DFT results

compound; case; functional; remark; result
substrate-free Hf0.5Zr0.5O2 film 5 cation layers thick, cut parallel to the (111) plane of the non-polar Pbcn crystal; indexing cell: 4.9 × 5.7 × 5.2 Å, cation order: alternating Hf/Zr planes, biaxial strain: +1.5%, adsorbates: none; r²SCAN on r²SCAN+rVV10 geometries; "not checked against measurements; it may have no barrier to the lower form; only metastable"; "γ_surf (mean of both faces, relative to the equally strained crystal) 1.40 J/m²; E − E_bulk(monoclinic P21/c, unstrained) 551.8 meV per cation; absolute difference in E_vac between the top and bottom surfaces 0.12 eV"
free-standing ZrO2 slab (parent phase: cubic Fm-3m, orientation: (111), cation layers: 5); +3% biaxial strain, clean surfaces, symmetry-constrained; one-shot HSE06 on r²SCAN+rVV10 orbitals and geometries; "not checked against measurements; keeps its phase only while its symmetry is held"; "γ_surf (mean of both faces, relative to the equally strained crystal) 1.23 J/m²; E − E_bulk(monoclinic P21/c, unstrained) 600.6 meV per cation"